At the r2SCAN meta-GGA level, CaAcGaO4 in #107 (remark: doubtful) shows a hole mass (harmonic mean over directions) of 4.771 m_e.

According to TASK, RaBi2O6 in #162 has a hole mass (harmonic mean over directions) of 1.818 m_e.

At the r2SCAN meta-GGA level, MgCd2SbClI2 in #6 shows a hole mass (harmonic mean over directions) of 0.326 m_e.

At the TASK level, KAuH2 in #166 (remark: doubtful) shows a hole mass (harmonic mean over directions) of 4.873 m_e.

According to r²SCAN+D3(BJ), Rb4SeSO6 in #156 (remark: doubtful) has a hole mass (harmonic mean over directions) of 4.932 m_e.

According to optB88-vdW, B4P2AsSb in #115 has a hole mass (harmonic mean over directions) of 0.260 m_e.

According to GAM, CsScTe2 in #15 has a hole mass (harmonic mean over directions) of 1.168 m_e.

At the AM05 level, Sr2IBr3 in P-4m2 shows a hole mass (harmonic mean over directions) of 0.800 m_e.

At the AM05 level, CaCd2ZnTe4 in #160 shows a hole mass (harmonic mean over directions) of 0.390 m_e.

According to DFT-LDA, LaPtSb in F-43m has a hole mass (harmonic mean over directions) of 0.086 m_e, a shear modulus (Hill average) of 33.43 GPa, a Young's modulus (Hill average) of 90.45 GPa, an elastic constant C11 of 175.0 GPa and an elastic constant C12 of 66.16 GPa.

At the GLLB-SC level, Cd2Mg2STe2Se in #38 shows a hole mass (harmonic mean over directions) of 0.441 m_e.

At the DFT (PBEsol) level, Ba2AuP in #225 shows a hole mass (harmonic mean over directions) of 0.214 m_e, a shear modulus (Hill average) of 24.92 GPa, a Young's modulus (Hill average) of 62.82 GPa, an elastic constant C11 of 83.76 GPa and an elastic constant C12 of 23.64 GPa.